Simulation summary

diamond cubic silicon in Fd$\bar{3}$m, #227, substitutional Cl impurity, charge +2, spin 1/2, about C2v symmetry, nucleus: Si with 4 Si at 2.35 to 2.36 Å, 5.68 Å from the atom with the most spin, mean of 2 alike
functional: HSE06 hybrid DFT
remark: the isotropic part lacks core polarization
eigenvalue of A(²⁹Si) closest to zero: -11.1 MHz
²⁹Si hyperfine parameter A$_2$ (principal values ordered by magnitude): -11.7 MHz
silicon-29 hyperfine interaction along the principal axis of strongest coupling: -13.2 MHz